Computed values

## TiN(001)/m-HfO2(010)/TiN(001) stack with 3.7 extra O atoms per nm², O atom (bonded to 4 Hf at 2.05 to 2.22 Å; 2.6 Å from the defect's centre; 4.5 Å into the monoclinic HfO2(010) from the electrode's outer plane) at interstitial O (2.0 Å into the monoclinic HfO2(010) from the electrode's outer plane) in a stack
r²SCAN ΔSCF results
remark: atoms' shifts narrowly missed their lab check; one small model of the interface; includes a wider rearrangement of the stack; the shift's zero is unsure by a few tenths of an eV
binding-energy shift of the O 1s photoelectron line from its mean position in defect-free m-HfO2(010) at 3–5.5 Å from the metal: 0.46 eV

## In-Ga-Zn oxide (amorphous, 3:1:1 metal atomic ratio), O atom (of a hydroxyl; neighbours Ga at 1.85 Å (which has 4 O), In at 2.10 Å (5 O); H at 0.997 Å; 1.0 Å from the defect) at interstitial H (charge -1; as a hydroxyl; nearest metals Ga at 2.5 Å, In at 2.7 Å, In at 3.0 Å, In at 3.0 Å and In at 3.3 Å)
r²SCAN ΔSCF results
remark: a learned potential made the glass; it may ionize in a larger cell; metals trap two of the electrons, and in HSE06 such forms are almost never as stable as charge +1; includes a lasting rearrangement of the glass; without the cell's charged background, about 0.2 eV higher per unit of positive charge
O 1s XPS binding energy shift vs. the mean over O atoms in the defect-free film: 1.68 eV